Simulation summary

crystal  symmetry  system  functional  result
nickel digermanide  Cmce  compare: mixture  BEEF-vdW against the same mixture  formation energy from competing phases (BEEF-vdW) 59 meV per atom
Co4SiSb2 (0001) surface  P63/mmc  -  DFT (r2SCAN)  specific surface energy 1.13 J/m²